First-principles data

Cr4AlB4 in Immm, #71 | r2SCAN | density 5.83 g/cm³ | energy above competing phases -10 meV/atom | cohesive energy 5.12 eV/atom | states at Fermi level 0.33 per eV per atom
Tm2ZnGa3 in P3m1, #156 | PBEsol | mean linear thermal expansion at 300 K in the full quasi-harmonic approximation by PBEsol 16.5 10⁻⁶/K | share of the other modes' expansion at 300 K that stiffening modes cancel, by PBEsol 0.0 % | mismatch with 21 × 10⁻⁶/K of the mean linear thermal expansion at 300 K by PBEsol 5.8 10⁻⁶/K
LuCuTe2 in P3m1, #156, temperature: 600, bands: hse06, doping: 20 | Boltzmann transport with scattering in proportion to the density of states (r2SCAN's bands fitted to HSE06's, with spin-orbit coupling) | Seebeck coefficient with 10²⁰ electrons per cm³ at 600 K, with scattering in proportion to the density of states -292 μV/K | Seebeck coefficient with 10²⁰ holes per cm³ at 600 K, with scattering in proportion to the density of states 70 μV/K
SrCu2Sn2 in C2/m, #12 | r2SCAN | phonon-limited resistivity at 300 K along the best direction in r2SCAN 15.66 μΩ cm | ratio of the highest to the lowest resistivity by direction in r2SCAN 1.64 | phonon-limited resistivity at 77 K by Ziman's formula in r2SCAN 3.86 μΩ cm | rise of the phonon-limited resistivity with temperature at 300 K in r2SCAN 0.346 % per K | Drude lifetime of the electrons at 300 K in r2SCAN 10.4 fs | plasma energy in r2SCAN 4.94 eV
SmAl3(BO3)4 in R32, #155, temperature: 300 | r2SCAN | lattice thermal conductivity along c at 300 K by the Boltzmann equation in r2SCAN 9.83 W/(m K)
Cd2SbP2Br in C2/c, #15 | r2SCAN+rVV10 | largest Brillouin figure n⁷p²/ρv 1363 10⁻⁹ m² s/kg | change of the mean refractive index with pressure 18.92 10⁻³ per GPa | largest stress-optic coefficient 38.78 per TPa | largest acousto-optic figure of merit for longitudinal sound 34.69 10⁻¹⁵ s³/kg
ScOI (scandium oxyiodide) in Pmmn, #59 | r2SCAN | electron mass in the lightest direction 0.74 mₑ | density-of-states mass of the electrons 2.78 mₑ | electrons' distance to the next band at their edge 0.72 eV | electrons' least distance to the next band, among the states near their edge 0.64 eV | hole mass in the lightest direction 0.37 mₑ | density-of-states mass of the holes 3.76 mₑ
NbNiP8 in P-31c, #163 | PBEsol | magnetic moment 0.00 μB/atom
Ba2NbSbO6 in R3, #146 | PBE | density 5.76 g/cm³ | energy above competing phases 80 meV/atom | cohesive energy 5.68 eV/atom
HgSc2S4 in Fd-3m, #227 | r2SCAN | magnetic moment 0.00 μB/atom
Na2CdSiO4 in Pmn2_1, #31 | r2SCAN | electronic permittivity 2.78 | lowest optical vibration at Γ 64 cm⁻¹ | highest vibration at Γ, with the longitudinal shift 967 cm⁻¹ | mean frequency of the polar vibrations 252 cm⁻¹
LiCrTe2 in P-3m1, #164 | r2SCAN+rVV10 | density-of-states mass of the electrons 4.08 mₑ | electron mass in the lightest direction 0.74 mₑ | electron mass in the heaviest direction 4.44 mₑ | electrons' distance to the next band at their edge 0.59 eV | density-of-states mass of the holes 2.20 mₑ | hole mass in the lightest direction 0.29 mₑ
Th3Ru in Cmcm, #63 | r2SCAN | formation energy -0.33 eV/atom
BiAlS3 in Ama2, #40 | r2SCAN+rVV10 | density-of-states mass of the electrons 0.58 mₑ | electron mass in the lightest direction 0.31 mₑ | electron mass in the heaviest direction 1.03 mₑ | electrons' distance to the next band at their edge 0.60 eV | density-of-states mass of the holes 2.37 mₑ | hole mass in the lightest direction 0.64 mₑ
K2RhGaH6 in Fm-3m, #225 | r2SCAN | calculated band gap 0.71 eV
LaPdSi in P-6m2 | PBEsol | logarithmic mean energy of the phonons that couple 11.8 meV | London penetration depth without defects 66 nm | coherence length without defects 37 nm | spread of the superconducting gap over the Fermi surface 41 % | product of λ and the phonons' mean square energy 235 meV²